Simulation summary

crystal & symmetry & system & functional & remark & ²⁵Mg isotropic hyperfine coupling constant [MHz] & anisotropic ²⁵Mg hyperfine coupling constant b (A∥ = a + 2b) [MHz] \\
\hline
HfZrO$_4$ & No. 7 & Mg substitutional on Hf complexed with a Sr substitutional on Hf, polar orthorhombic phase, Hf and Zr in alternate (001) planes, charge -1, spin 1/2, about C1 symmetry, nucleus: Mg with 7 O at 1.92 to 2.31 Å, part of the defect, 2.13 Å from the atom with the most spin & DD-PBE0 on HSE06 geometries & this charge is never the stable one; the isotropic part lacks core polarization & 2.14 & -0.25 \\
MgO & No. 225 & Na substitutional on Mg complexed with an O-site vacancy, charge 0, spin 1/2, about C4v symmetry, nucleus: Mg with 5 O at 2.02 to 2.10 Å, 3.13 Å from the atom with the most spin, mean of 4 alike & DD-PBE0 on HSE06 geometries & the isotropic part lacks core polarization & -11.9 & -1.43 \\
2H-AlN & - & Be substitutional on Al complexed with a Mg substitutional on Al, charge -1, spin 1/2, about Cs symmetry, nucleus: Mg with 4 N at 1.98 to 2.20 Å, part of the defect, 2.2 Å from the atom with the most spin & PBEsol on HSE06 geometries & the isotropic part lacks core polarization & 3.07 & -1.71 \\
BN & F-43m & Mg on B's site, charge 0, spin 1/2, about C3v symmetry, nucleus: Mg with 4 N at 1.82 to 1.87 Å, part of the defect, 1.87 Å from the atom with the most spin & r2SCAN on HSE06 geometries & the isotropic part lacks core polarization & 5.52 & -2.70 \\
monoclinic HfO$_2$ & No. 14 & Mg substitutional on Hf complexed with a Ti substitutional on Hf, charge -1, spin 1/2, about C1 symmetry, nucleus: Mg with 6 O at 2.09 to 2.28 Å, part of the defect, 2.16 Å from the atom with the most spin & DD-PBE0 on HSE06 geometries & this charge is never the stable one; the isotropic part lacks core polarization & 2.18 & -0.26 \\